ZnO(11-20) [P6_3mc]/Lu2WO6(100) [P2/c] interface by r²SCAN+rVV10 -> ideal work of separation 1.47 J/m2, minimum atom–atom distance between film and substrate 2.03 Å, interface dipole Δ 1.16 eV
P-3m1 La2O2Se(01-11) on P-1 Nb2Se9(001) by r²SCAN+rVV10 -> ideal work of separation 0.380 J/m2, minimum atom–atom distance between film and substrate 3.09 Å, interface dipole Δ -0.840 eV
Ra(100) [Im-3m]/La2SiO5(100) [P2_1/c] interface by r²SCAN+rVV10 (remark: this method failed a lab check: work of separation) -> ideal work of separation 0.845 J/m2
LiZnP(110) [F-43m]/MgAl2O4(110) [Fd-3m] interface by r²SCAN+rVV10 -> ideal work of separation 1.28 J/m2, minimum atom–atom distance between film and substrate 1.85 Å, interface dipole Δ 0.333 eV
ZnSe2(110) [Pa-3]/AlSb(110) [F-43m] interface, coincidence cell 2 by r²SCAN+rVV10 -> ideal work of separation 0.963 J/m2, minimum atom–atom distance between film and substrate 2.47 Å, interface dipole Δ -0.149 eV
P-3m1 CaMg2Sb2(0001) on Fm-3m BaO(100) by r²SCAN+rVV10 -> ideal work of separation 1.01 J/m2, minimum atom–atom distance between film and substrate 2.01 Å, interface dipole Δ 2.38 eV
NaI(100) [Fm-3m]/BaHCl(001) [P4/nmm] interface by r²SCAN+rVV10 -> ideal work of separation 0.513 J/m2, minimum atom–atom distance between film and substrate 2.74 Å, interface dipole Δ 0.0285 eV
F-43m AlSb(110) on P42/ncm AuI(001), fit 2 by r²SCAN+rVV10 -> ideal work of separation 0.201 J/m2, minimum atom–atom distance between film and substrate 3.85 Å, interface dipole Δ 0.215 eV
Al(100) [Fm-3m]/TaRuSb(100) [F-43m] interface by r²SCAN+rVV10 (remark: this method failed a lab check: work of separation) -> ideal work of separation 2.95 J/m2
CsN3(110) [I4/mcm]/VS4(11-1) [C2/c] interface by r²SCAN+rVV10 -> ideal work of separation 0.204 J/m2, minimum atom–atom distance between film and substrate 3.56 Å, interface dipole Δ -0.862 eV
TiGe2(001) [Fddd]/Ga2O3(0001) [R-3c] interface, coincidence cell 2 by r²SCAN+rVV10 (remark: this method failed a lab check: work of separation) -> ideal work of separation 1.51 J/m2
Pm-3m VTc(110) on P-3m1 TiS2(0001) by r²SCAN+rVV10 (remark: this method failed a lab check: work of separation) -> ideal work of separation 2.51 J/m2
Rh(111) [Fm-3m]/LaOS(110) [Cmce] interface by r²SCAN+rVV10 (remark: this method failed a lab check: work of separation) -> ideal work of separation 1.52 J/m2
Sr4P2O(001) [I4/mmm]/CaO(100) [Fm-3m] interface by r²SCAN+rVV10 -> ideal work of separation 0.636 J/m2, minimum atom–atom distance between film and substrate 2.55 Å, interface dipole Δ 1.07 eV
YH2(111) [Fm-3m]/ZrO2(111) [Fm-3m] interface by r²SCAN+rVV10 (remark: this method failed a lab check: work of separation) -> ideal work of separation 1.97 J/m2
Ba3As2O8(01-12) [R-3m]/RbErS2(10-14) [R-3m] interface by r²SCAN+rVV10 -> ideal work of separation 0.725 J/m2, minimum atom–atom distance between film and substrate 2.26 Å, interface dipole Δ -0.928 eV